Calculated properties

PET-MAD, on structures that it relaxed and DFT didn't predicts that the (0001) face of rhombohedral Ti5Al2C3 [#166] (remark: on the Ti side of (0001), next to Ti) has an E_ads(dissociated H2O, adjacent fragments, MLIP//MLIP) of -4.66 eV.